{"compound": "4H-SiC (P63mc) with a substitutional Ti concentration of 3.0×10²¹/cm³ (6.25% of Si lattice sites)", "system": "neutral dopants periodically arranged on quasi-cubic sites (4 C neighbors, symmetry 3m), undoped lattice constants from r2SCAN, SOC omitted", "method": "HSE06 on r2SCAN geometries", "remark": "not checked against measurements; another form is close in energy, and other methods may prefer it; other states lie between the host-like edges", "energy separation of filled and empty bands in the doped crystal at the calculated k-points [eV]": 3.176}
{"compound": "2H-WS2 (P63/mmc) with Ge on 2.08% of the S sites (7.7×10²⁰ cm⁻³)", "system": "bulk layered crystal, periodic array of neutral dopants, at the undoped r2SCAN+rVV10 lattice, site symmetry 3m, no spin-orbit coupling", "method": "LAK on r2SCAN+rVV10 geometries", "remark": "not checked against measurements; another form is close in energy, and other methods may prefer it; other states lie between the host-like edges", "energy separation of filled and empty bands in the doped crystal at the calculated k-points [eV]": 0.117}
{"compound": "2H-MoS2 (P63/mmc) with a substitutional Cl_S density of 7.7×10²⁰ cm⁻³ (2.08% of the S sublattice)", "system": "bulk layered host, neutral dopants in periodic supercell geometry, lattice held at undoped r2SCAN+rVV10 values, site sym. m, w/o SOC", "method": "r2SCAN on r2SCAN+rVV10 geometries", "remark": "not checked against measurements; another form is close in energy, and other methods may prefer it; other states lie between the host-like edges", "energy separation of filled and empty bands in the doped crystal at the calculated k-points [eV]": 0.204}
{"compound": "4H-SiC (P63mc) with Mg on 2.78% of the Si sites (1.3×10²¹ cm⁻³)", "system": "periodic array of neutral dopants, site beside 4 C (quasi-cubic), at the undoped r2SCAN lattice, site symmetry 3m, no spin-orbit coupling", "method": "HSE06 on r2SCAN geometries", "remark": "not checked against measurements; another form is close in energy, and other methods may prefer it", "energy separation of filled and empty bands in the doped crystal at the calculated k-points [eV]": 0.113}
{"compound": "Si (Fd-3m) with S on 1.56% of the Si sites (7.7×10²⁰ cm⁻³)", "system": "periodic array of neutral dopants, at the undoped r2SCAN lattice, no spin-orbit coupling", "method": "HSE06 on r2SCAN geometries", "remark": "not checked against measurements; its carriers are neither clearly free nor bound", "energy separation of filled and empty bands in the doped crystal at the calculated k-points [eV]": 0.026}